{"formula": "NbSiAs", "sg": "P4/nmm", "case": "substitutional In impurity at the Si site, 1 in 8", "xc": "PBEsol", "DOS within ~0.4 eV of EF [states/eV per atom]": 0.262}
{"formula": "Mg2SrAs2", "sg": "P-3m1", "case": "under -3% of biaxial strain in the (0001) plane (on the ordered crystal's own axes)", "xc": "HSE06", "theoretical largest energy gap near the Fermi level [eV]": 1.944, "theoretical energy gap between occupied and unoccupied states [eV]": 1.944}
{"formula": "GeSb2Se2Te2", "sg": "R3m", "xc": "rev-vdW-DF2", "cell parameter a [Å]": 4.161, "unit-cell parameter c [Å]": 39.97}
{"formula": "C", "sg": "Fd-3m", "case": "Si substituting for C, 1 in 32", "xc": "WC", "remark": "doubtful: it includes the strain energy of another functional's geometry", "substitution energy E_sub [eV]": 3.88}
{"formula": "In2SrBaO5", "sg": "Cm", "xc": "LDA", "remark": "doubtful: it includes the strain energy of another functional's geometry", "formation energy referenced to the Ima2 phases of Ba2In2O5 and Sr2In2O5 [meV atom⁻¹]": 10.77}
{"formula": "CrMoSi2", "sg": "P21", "xc": "PET-OMat-S (machine-learned potential)", "remark": "without LO-TO splitting", "highest phonon wavenumber at q = 0 (without LO–TO splitting) [cm^-1]": 443}
{"formula": "Ti5HfN6", "sg": "C2/m", "xc": "LDA", "average volume per atom [Å³/atom]": 9.5}
{"formula": "AlGa2InO6", "sg": "R3", "case": "neutral O-site vacancy (site 1 of 2), 40-atom cell, from the pure elements", "xc": "MACE-MPA-0 (machine-learned potential)", "formation enthalpy [eV]": 4.66}